DFT results

Within r2SCAN, hexagonal Hf3Pd2Zn3 (No. 189) is found to have an unscreened Drude ħω_p of 4.02 eV, a lowest bare plasma energy over all polarisations of 3.07 eV, a lowest plasmon energy of 14.71 eV, a negative of the ratio of the real to the imaginary part of the permittivity at 633 nm of 0.32, a total solar absorptance of an opaque surface of 39 % and a daylight transmittance of a 10 nm film of 24 %. Within r2SCAN+U, tetragonal CoPa4O10 (No. 87) is found to have a first-neighbor distance r(Pa–O) of 2.29 Å and a first-neighbor distance r(Co–O) of 2.34 Å. tetragonal TiVIr2 (No. 123) was studied in r2SCAN, where its wavelength of the dip in reflectivity equals 740 nm and its reflectance at the dip equals 52 %. Ti2Cu2GeSiAs2 (P-4m2) was studied in r2SCAN, where its absolute value of the nuclear quadrupole coupling constant of germanium equals 44.0 MHz, its Ge NQR frequency ν_NQR (highest line) equals 7.33 MHz, its Si-site Vzz equals -4.36 ×10²¹ V/m², its electric field gradient asymmetry η at the silicon nucleus equals 0.00, its As-site Vzz equals 10.6 ×10²¹ V/m² and its electric field gradient asymmetry η at the arsenic nucleus equals 0.01.